First-principles data

Q: What does r2SCAN give for Cu2Au (Immm) (on the lattice of Pd2Au)?
A: The mean distance to the nearest neighbour is 2.762 Å and the mean distance from the Cu site to its 12 nearest neighbours is 2.810 Å.

Q: What does r2SCAN give for Y3Co2Ga (P4/mmm, No. 123) ((001) in-plane biaxial strain of -2.25%, no out-of-plane cell relaxation)?
A: The mean distance to the nearest neighbour is 2.918 Å, the shortest distance from Y to its first shell of neighbours is 2.877 Å and the longest distance from Y to its first shell of neighbours is 3.373 Å.

Task: estimate the r2SCAN result for rutile RuO2 ((110) in-plane biaxial strain of +3%, no out-of-plane cell relaxation).
Answer: mean distance to the nearest neighbour 1.970 Å, shortest distance from O to its first shell of neighbours 1.944 Å and longest distance from O to its first shell of neighbours 2.040 Å

Task: estimate the r2SCAN result for BaAgAuF6 (C2, No. 5) (+2.25% shear deformation between [001] and [010]).
Answer: mean distance to the nearest neighbour 2.092 Å, shortest distance from Ag to its first shell of neighbours 2.148 Å and longest distance from Ag to its first shell of neighbours 2.403 Å

Task: estimate the r2SCAN result for Cs2LaBiS4 (P2/m, No. 10) (at the lattice parameters of Cs2LaBiSe4).
Answer: mean distance to the nearest neighbour 3.136 Å and mean distance from the S site to its 3 nearest neighbours 2.964 Å

Task: estimate the r2SCAN result for Mg4LaY (F-43m, No. 216) ((110) in-plane biaxial strain of -4.5%, no out-of-plane cell relaxation).
Answer: mean distance to the nearest neighbour 3.107 Å, shortest distance from Mg to its first shell of neighbours 2.927 Å and longest distance from Mg to its first shell of neighbours 3.070 Å

Q: What does r2SCAN give for Ta2Ge (I4/mcm, No. 140) (at the lattice parameters of Hf2Ge)?
A: The mean distance to the nearest neighbour is 2.749 Å and the mean distance from the Ta site to its 15 nearest neighbours is 3.205 Å.

Task: estimate the PBEsol result for CaPdGa2Sn (I4mm) (on the lattice of CaPdGa2Ge).
Answer: mean distance to the nearest neighbour 2.599 Å and mean distance from the Sn site to its 5 nearest neighbours 2.663 Å